First-principles data

Within ωB97M-V/SMD//B3LYP-D4 with 12 explicit outer waters plus a DLPNO-CCSD(T) correction found without them, the aqueous equilibrium [GeF3]⁻ + F⁻ ⇌ [GeF4]²⁻ (remark: the same calculation in ωB97M-V/SMD missed its lab check; the method's mean absolute error on like measurements is 2.3 log units) is found to have a log₁₀ K_bind (25 °C) of -6.3.